DFT results

| compound | case | method | remark | result |
|---|---|---|---|---|
| bare Cu(100) | ordered monolayer of the thiol C6H6S (R-SH → RS* + ½ H2, R = phenyl) | rev-vdW-DF2 | not checked against measurements; without the metal adatoms that real thiolates bind; a small difference, which magnifies errors | energy change per molecule added on taking the packing density from 3.94 to 4.51 per nm² (negative if energy is released) -1.5 eV; energy change per molecule added on taking the packing density from 4.51 to 5.26 per nm² (negative if energy is released) -1.3 eV |
| bare monoclinic HfO2(-111) | ordered monolayer of the amine C6H7N (R-NH2 → RNH2*, R = phenyl) | BEEF-vdW on rev-vdW-DF2 geometries | not checked against measurements; a small difference, which magnifies errors; at one density or more, protons moved, so the layer isn't quite the equation's product | energy change per molecule added on taking the packing density from 2.29 to 4.58 per nm² (negative if energy is released) -0.2 eV |